* InGaZnO4 (space group P2/m), Zn on In's site, with its cations ordered, in its lowest form at each charge: hybrid DFT (HSE06) (remark: the supercell may bias an open shell's anisotropy; not checked against measurements) formation energy sensitivity to equibiaxial tensile strain in the (001) plane for the defect with charge 0, ∂E$_{form}$/∂ε 95 meV/%, formation energy change per unit tensile strain under [100] uniaxial stress, defect charge 0 15 meV/%
* OH-terminated amorphous HfO$_2$ (6.7 OH nm⁻²), C atom (in C5HF6O2; bonded to 3 F and C; one of 2 alike) of reacted hexafluoroacetylacetone (enol) (split into C5HF6O2 (on Hf) and H (on O)), coverage 0.84 per nm²: PBEsol ΔSCF on r2SCAN+rVV10 geometries (remark: its lab check passed, but had no case like this; one small patch, and a learned potential made the glass; other products may be lower) C 1s XPS binding energy referred to the vacuum level of the surface before adsorption and calibrated to a single measured peak 296.63 eV
* amorphous multicomponent oxide with In, Ga and Zn cations in a mole ratio of 4:2:3, O atom (bonded to 2 In and 2 Ga; 3.03 Å from the defect) at an O vacancy holding one H (charge -1; as H on metal; the missing O was bonded to 2 In and 1 Ga; nearest metals Ga at 1.7 Å, In at 2.1 Å, Zn at 2.7 Å, In at 3.4 Å and Zn at 3.5 Å): HSE06 on r2SCAN geometries (remark: such values missed their lab check; a learned potential made the glass; it may ionize in a larger cell; metals trap two of the electrons, and in HSE06 such forms are almost never as stable as charge +1; includes a lasting rearrangement of the glass) ¹⁷O quadrupolar coupling constant C_Q 4.52 MHz
* F-terminated bixbyite In$_2$O$_3$(111) (3.4 F nm⁻²), reaction In* + 3 F* + 2 PMe3(g) → In vacancy + InF3(PMe3)2(g) at a top In atom (originally bonded to 3 O and 3 F), 1.78 nm² cell: rev-vdW-DF2//r2SCAN+rVV10 (remark: not checked against measurements) overall reaction energy per removed atom 3.00 eV
* SiMe3F adsorbed on Ru(0001), with a full layer of H in fcc hollows, coverage 0.99 per nm², intact: r2SCAN+rVV10 Bader charge on the adsorbate (net, positive for electron loss) -0.03 e, adsorbate-induced work-function shift, Δφ -0.51 eV
* MgO (space group Fm-3m), vacancy on O's site, neutral, 1e20 defects/cm³, 300 K, relaxation-time approximation: r2SCAN + T-matrix and Boltzmann transport (remark: this method missed its lab check; the change in the bonds probably reaches beyond the atoms calculated; a lower structure may have been missed; this charge state may not be the stable one) frequency up to which the spectral thermal conductivity integrates to 50% of κ$_{lat}$ 6.3 THz, cutoff phonon mean free path for 50% accumulation of κ$_{lat}$ 39 nm
* the gas-phase reaction Ru(Me-amd)2(CO)2 → Ru(Me-amd)(CO)2 + Me-amd, Me-amd: N,N'-dimethylacetamidinato: r2SCAN-D4//PBE0-D3(BJ) (remark: not checked against measurements) enthalpy of bond dissociation at 298 K 290.0 kJ mol⁻¹
* beta-trisilicon tetranitride, diffusion of interstitial palladium, path: the lowest for long-range travel along one line, charge 0: DFT (r2SCAN) (remark: not checked against measurements) lowest principal value of the elastic dipole difference, saddle point minus orientation-averaged ground state (positive = expansive) -1.4 eV, middle principal value of the elastic dipole difference between the transition state and the orientational average of the ground state, positive for expansion 0.9 eV, largest principal value of the saddle-point elastic dipole tensor relative to the orientationally averaged ground-state dipole tensor (positive for lattice expansion) 0.9 eV
* gaseous CF2CFCF: ωB97M-V//ωB97X-D3(BJ) (remark: not checked against measurements) adiabatic ionisation energy 9.08 eV
* gas-phase dissociative electron attachment e⁻ + 1-C4H8 → CH3CH2CHCH⁻ + H, parent molecule: 1-butene: B2GP-PLYP-D3(BJ)//ωB97X-D3(BJ) (remark: not checked against measurements) thermodynamic energy threshold E$_{thr}$ at 0 K 3.98 eV
* asymmetric 48.2° grain boundary (5 -7 1)/(-1 -1 1) (Σ15) in bcc Mo: r2SCAN + Landauer transport (remark: this method missed its lab check) Sharvin-corrected specific resistance 0.969 fΩ m², mean reflection coefficient for electrons arriving from the (5 $\bar{7}$ 1) grain 53.2 %, mean reflection coefficient for electrons arriving from the ($\bar{1}$ $\bar{1}$ 1) grain 54.1 %, ballistic Landauer conductance per unit area 0.5539 ×10¹⁵ S/m²
* dysprosium sesquioxide (Dy$_2$O$_3$) (space group Ia$\bar{3}$), boron interstitial (B$_{\mathrm{i}}$), with the pure elements as reservoirs: hybrid DFT (HSE06) (remark: a lower state may be missing; the guest's 4f shell is frozen; not checked against measurements) formation energy for E$_F$ in the middle of the band gap -0.40 eV, most stable charge state with the Fermi level at midgap 3 e, charge-state +3 formation energy (E$_F$ at the VB maximum) -8.61 eV, charge-state +1 formation energy (E$_F$ at the VB maximum) -0.82 eV, charge-state 0 formation energy (E$_F$ at the VB maximum) 3.72 eV, charge-state -1 formation energy (E$_F$ at the VB maximum) 8.59 eV
* polar orthorhombic (Pca21) ZrO$_2$ with Ca on 3.12% of the cation sites and compensating vacancies on 1.56% of the O sites, (111) film at +2% biaxial strain, one quasi-random Zr31CaO63 cell, uniform polarization reversal with the polar and spacer layers swapping roles: DFT (r2SCAN) (remark: the same calculation in r2SCAN+rVV10 missed its lab check; real films switch at far lower fields) homogeneous-switching coercive field from the path's steepest slope, forward 5.2 MV/cm, intrinsic switching field from the maximum slope of the energy path, backward 4.7 MV/cm
* cyclic CH$_2$CH$_2$CH$_2$CH$_2$CH$_2$CH adsorbed on the Si-terminated (10$\bar{1}$1) surface of hexagonal MoSi$_2$: r2SCAN+rVV10//rev-vdW-DF2 (remark: the same calculation in rev-vdW-DF2 missed its lab check) formation energy referenced to gas-phase CH$_4$ and H$_2$ 3.99 eV
* gas-phase reaction ZnFCl → ZnF + Cl: ωB97M(2)//PBE0-D3(BJ) enthalpy of bond dissociation at 298 K 425.2 kJ mol⁻¹
* Ge-for-Se substitution in a freestanding 2H-phase WSe$_2$ monolayer: hybrid DFT (HSE06) (remark: a lower bound, as the guest's own compounds aren't counted; not checked against measurements) neutral defect formation energy (W-rich, Ge from diamond-structure Ge) 2.38 eV, neutral defect formation energy (Se-rich, Ge from diamond-structure Ge) 3.35 eV
* α-cristobalite SiO2(101) with 4.9 single silanols per nm², C atom (in C6H19HfInN3O2; bonded to 3 H and N; 4.9 Å above the adsorbate-free surface's top heavy atom; one of 5 alike) of the adsorbed product of the step In-O-H* + Hf(NMe2)4 → In-O-Hf(NMe2)3* + HNMe2 (earlier: InMe3 binds at O-H and loses Me as CH4, then H2O replaces the grafted group's Me with OH, releasing CH4 (twice)), coverage 0.61 per nm²: r2SCAN on r2SCAN+rVV10 geometries (remark: the product may have lower forms) Bader charge on C in the ground state 0.45 e, final-state Bader charge of C, including the core-hole charge -0.73 e, adsorbate Bader electron gain in the core-hole state (overstates charge transfer) 0.08, difference between the highest and lowest initial-state C 1s shifts of like atoms 0.18 eV
* amorphous ternary oxide containing indium and zinc in a mole ratio of 1 to 2, In atom (neighbours O at 2.09, 2.16, 2.17 and 2.17 Å; nearest metal Zn at 2.99 Å; 1.67 Å from the defect) with the most spin in its sphere at an O vacancy (charge +1; the missing O was bonded to 2 In and 2 Zn; nearest metals In at 1.7 Å, Zn at 2.2 Å, Zn at 2.5 Å, In at 2.6 Å and Zn at 2.9 Å): HSE06 on r2SCAN geometries (remark: a learned potential made the glass; it may ionize in a larger cell; this form is never the stable one in HSE06) N$_s$↑ − N$_s$↓ in the atom's PAW sphere 0.103 electrons, n$_p$↑ − n$_p$↓ within the atomic PAW sphere 0.082 electrons, d spin density integrated over the atom's PAW sphere 0.010 electrons
* gaseous SiCl(OMe)2, name: chlorodimethoxosilicon: ωB97M-V//ωB97X-D3(BJ) Si 3p AO contribution to the excess-electron MO (optimized anion) 34 %, Si 3s AO contribution to the excess-electron MO (optimized anion) 31 %, Cl 3p AO contribution to the excess-electron MO (optimized anion) 14 %, O 2p AO contribution to the excess-electron MO (optimized anion) 12 %, r.m.s. radius of the attached electron's orbital in the geometry-optimised anion 1.9 angstrom
* polar orthorhombic (Pca21) ZrO$_2$ with Be on 3.12% of the cation sites and compensating vacancies on 1.56% of the O sites, (001) film at 0% biaxial strain, one quasi-random Zr31BeO63 cell, single domain, axis 1 the long one and 3 along the polarization as counted from fluorite: DFT-PBEsol (remark: not checked against measurements) effective d$_{33}$ of a film clamped by its substrate, along the film normal -5.95 pm/V
* amorphous ternary oxide containing gallium and zinc in a mole ratio of 5 to 1, Ga atom (bonded to 5 O at 1.86 to 2.02 Å), defect-free, quenched sample 1: LAK on r2SCAN geometries (remark: such values missed their lab check; a learned potential made the glass) ⁷¹Ga quadrupole coupling constant (C_Q) 15.2 MHz
* gas-phase reaction BiI2 → BiI + I: PBE0-D3(BJ) reactant Bi-I distance to the leaving group 2.780 angstrom, total WMBO to the leaving ligand 1.04, relaxed force constant of the dissociating bond 142 N/m, q$_{Bader}$(leaving ligand) in the reactant -0.35 e, vertical electronic dissociation energy (unrelaxed fragments) 236 kJ mol⁻¹
* one molecule of NH$_3$ on a freestanding graphene monolayer missing one six-membered ring, with one hydrogen atom on each of the 6 pore-edge atoms: transition-state theory on RPBE-D3(0) on r2SCAN+rVV10 geometries (remark: not checked against measurements; rough, by a factor of ten or more; no tunnelling) decadic logarithm of the sheet penetration rate (s⁻¹ per opening, from free gas at 1 bar, 25 °C) -24.5, decadic logarithm of the sheet penetration rate (s⁻¹ per opening, from free gas at 1 bar, 400 °C) -8.3
* pristine Cu(111) against a methylated amorphous SiO$_2$ model of SiOCH bearing 2.8 Si-CH$_3$ and 1.4 OH groups per nm², initial uptake of bis(ethylcyclopentadienyl)ruthenium after the inhibitor trichloro(propyl)silane (100 Pa; a full layer wherever it stays), precursor at 10 Pa: transition-state theory on optB88-vdW//r2SCAN+rVV10 (no better than guessing on published processes) (remark: r2SCAN+rVV10 missed its lab check on sticking probabilities; first steps on ideal surfaces, not a film's selectivity; one patch of a glass that a learned potential made; the limits are for a further step that takes 1 s or no time; the slab may have a lower form; this approach missed its lab check on selectivity; uptake on Cu(111) may be too high; uptake on SiOCH may be too high) lower bound on the uptake rate on Cu(111) relative to that on SiOCH at 150 °C, as log10 9.4, lower bound on the uptake rate on Cu(111) relative to that on SiOCH at 250 °C, as log10 9.8, lower bound on the uptake rate on Cu(111) relative to that on SiOCH at 350 °C, as log10 7.6, upper limit of log10(R_Cu(111)/R_SiOCH) for uptake at 150 °C 18.1, upper limit of log10(R_Cu(111)/R_SiOCH) for uptake at 250 °C 13.2, upper limit of log10(R_Cu(111)/R_SiOCH) for uptake at 350 °C 10.4